Calculated properties

With r2SCAN+rVV10, we obtain for the etch step *WO2Cl + *Cl → WO2Cl2(g) (the W is an adatom, and takes Cl from the terrace) on W(110) with 5.3 Cl per nm² on its terrace (1.13 nm² cell) an interatomic W-Cl distance in the activated complex (bond made by the reaction) of 2.62 Å, a W–Cl distance at the saddle point, shorter of two bonds broken by the reaction of 2.99 Å, a W-Cl distance at the transition state, a bond that the reaction breaks, longer of two of 3.55 Å and a lower-bound estimate of the imaginary harmonic frequency at the transition state of 64 cm-1.
Calculations on the reaction WCl5 → WCl4* + Cl* on clean Cu(111) (surface cell area 0.88 nm²) with r2SCAN+rVV10 yield a d<sub>TS</sub>(W–Cl) of the bond cleaved in the reaction of 3.20 Å, a minimum possible magnitude of the transition state's imaginary frequency of 74 cm-1 and a zero-point correction to the TS energy referenced to the separated reactants of -0.01 eV.
With r2SCAN+rVV10, we obtain for the reaction WCl5 → WCl4* + Cl* (dissociative adsorption) on clean Ru(0001) (1.01 nm² supercell) a TS bond length of the W–Cl bond that is cleaved of 3.12 Å and a lower-bound estimate of the transition structure's imaginary frequency of 119 cm-1.